First-principles data

SiO2/Si0.5Ge0.5(001) strained to Si, O vacancy (charge 0; 4.5 Å into the amorphous SiO2 from the interface; nearest its centre are Si at 1.3 Å, Si at 1.3 Å and O at 2.2 Å) in a stack; PBEsol on HSE06 geometries (remark: atoms' shifts narrowly missed their lab check; one small model of the interface; the alloy is an ordered stand-in); defect-induced initial-state Si 2p CLS of a single atom at 3.6 Å from the centre of the defect 0.09 eV; defect-induced initial-state Si 2p CLS of a single atom at 3.7 Å from the centre of the defect 0.09 eV; defect-induced initial-state O 1s CLS of a single atom at 3.8 Å from the centre of the defect -0.04 eV; change in Si 2p binding energy on introducing the defect (initial-state model, single atom, lower in value of 2 kinds of site 4.0 Å from the defect centre) -0.03 eV; change in Si 2p binding energy on introducing the defect (initial-state model, single atom, higher in value of 2 kinds of site 4.0 Å from the defect centre) 0.10 eV; defect-induced initial-state Si 2p CLS of a single atom at 4.1 Å from the centre of the defect 0.04 eV
HfO2/SiO2 (IL)/Si(001), interstitial O (charge 0; 0.8 Å into the Si from the Si/SiO2 interface at the channel's upper face; nearest its centre are O at 0.0 Å, Si at 1.6 Å and Si at 1.6 Å) in a stack; PBEsol on HSE06 geometries (remark: atoms' shifts narrowly missed their lab check; one small model of the interface); change in Si 2p binding energy on introducing the defect (initial-state model, single atom, lower in value of 2 kinds of site 3.2 Å from the defect centre) -0.14 eV; change in Si 2p binding energy on introducing the defect (initial-state model, single atom, higher in value of 2 kinds of site 3.2 Å from the defect centre) -0.05 eV; mean defect-induced chemical shift of the silicon 2p binding energy (initial state, 2 atoms at 3.4 Å from the defect centre) -0.07 eV; mean defect-induced chemical shift of the oxygen 1s binding energy (initial state, 2 atoms at 3.5 Å from the defect centre) 0.03 eV; defect-induced initial-state Si 2p CLS of a single atom at 3.8 Å from the centre of the defect 0.02 eV; mean defect-induced chemical shift of the silicon 2p binding energy (initial state, 3 atoms at 3.9 Å from the defect centre) 0.06 eV
Si(111)–SiO2 interface, interstitial H (charge -1; 8.5 Å into the Si from the interface; nearest its centre are H at 0.0 Å, Si at 1.7 Å and Si at 2.4 Å) in a stack; PBEsol on HSE06 geometries (remark: atoms' shifts narrowly missed their lab check; one small model of the interface); defect-induced initial-state Si 2p CLS of a single atom at 4.2 Å from the centre of the defect -0.58 eV; mean defect-induced chemical shift of the silicon 2p binding energy (initial state, 5 atoms at 4.4 Å from the defect centre) -0.28 eV
nitrided SiO2 on 4H-SiC(11-20), interstitial H (charge -1; 3.7 Å into the 4H-SiC from the interface; nearest its centre are H at 0.0 Å, Si at 1.7 Å and Si at 1.8 Å) in a stack; PBEsol on HSE06 geometries (remark: atoms' shifts narrowly missed their lab check; one small model of the interface); defect-induced initial-state Si 2p CLS of a single atom at 3.5 Å from the centre of the defect -0.46 eV; defect-induced initial-state N 1s CLS of a single atom at 3.5 Å from the centre of the defect -0.44 eV; mean defect-induced chemical shift of the silicon 2p binding energy (initial state, 4 atoms at 3.6 Å from the defect centre) -0.46 eV